We ran Boltzmann equation in r2SCAN on AlRu₄TaTiSi in R3m, No. 160 (temperature: 300) (remark: without scattering by electrons) and found that its average lattice thermal conductivity at 300 K (r2SCAN) is 15.6 W/(m·K), its worst-direction phonon thermal conductivity k_ph at 300 K (Boltzmann transport, r2SCAN) is 13.09 W/(m·K) and its κ_L anisotropy (max/min) at 300 K from the r²SCAN phonon BTE is 1.28.
When ScNi2B2C in P4/mmm is calculated with r2SCAN, the V/N is 9.9 Å³/atom.
We ran r2SCAN on the (2 1 2) face of SnCuPd₂ in P4/mmm, No. 123 and found that its WF is 4.56 eV.
We ran phonons at Γ and the response to a field (r2SCAN+rVV10) on SnGe3Se4 in R3m (temperature: 900, bands: hse06, carriers: electrons, doping: 19) and found that its zero-frequency dielectric constant ε(0) given to AMSET is 70.0 and its effective PO phonon energy ħω_PO is 21 meV.